Simulation summary

When IrPd6Pt9P2 (Cm) is calculated with r²SCAN, the α_sol (flat surface) is 29 %, the Q_LSP (−ε′/ε″) at 633 nm is 0.59, the R at 633 nm is 69 %, the visible light transmittance of a film 10 nm thick is 20 %, the difference in %R between polarizations (λ = 633 nm) is 8 points and the plasma frequency anisotropy ω_p,mid/ω_p,max along the principal axes is 0.92. When Ra1 Zn2 (P6/mmm, #191) is calculated with r²SCAN, the α_sol (flat surface) is 32 %, the Q_LSP (−ε′/ε″) at 555 nm is 1.10, the R at 555 nm is 64 %, the visible light transmittance of a film 10 nm thick is 45 %, the difference in %R between polarizations (λ = 555 nm) is 26 points and the plasma frequency anisotropy ω_p,mid/ω_p,max along the principal axes is 1. We ran r2SCAN+rVV10 on Ag4 Te4 Tl1 (C2/m, #12) and found that its α_sol (flat surface) is 53 %, its Q_LSP (−ε′/ε″) at 633 nm is 0.00, its R at 633 nm is 49 %, its visible light transmittance of a film 10 nm thick is 48 % and its difference in %R between polarizations (λ = 633 nm) is 36 points. When CsCl-type Mg0.5Hg0.5 is calculated with r²SCAN, the α_sol (flat surface) is 9 %, the Q_LSP (−ε′/ε″) at 555 nm is 4.29, the R at 555 nm is 92 %, the visible light transmittance of a film 10 nm thick is 35 % and the difference in %R between polarizations (λ = 555 nm) is 0 points.